Within MACE-MPA-0 (machine-learned potential), Hf2PbBaO6 (Pm) is found to have a volume per atom of 14.8 Å³ per atom.
Within SevenNet-l3i5 (machine-learned potential), NbTa3Ti2N6 (P-6m2) is found to have a lowest q = 0 optical phonon frequency ν_opt (minus sign if imaginary) of 58.10 cm^-1.
Within r2SCAN meta-GGA, a freestanding sheet of W4S3O5 (remark: without LO-TO splitting) is found to have an ω_max(Γ) of 684 cm^-1.
HgCaBr3 (R3c) was studied in PET-MAD-S 1.6 (machine-learned potential), where its volume per atom equals 33.1 Å³ per atom.